{"compound": "fluorite-type CoSi2(1 1 1) surface", "system": "slab thickness = 15.3 Å", "method": "GGA-PBEsol", "work function [eV]": 5.15, "observed": "CoSi2 (Fm-3m): work function 4.55 eV (polycrystal)"}
{"compound": "NbP(1 1 0) surface", "space_group": "I41md", "system": "slab thickness = 5.9 Å", "method": "GGA-PBE", "work function [eV]": 3.81}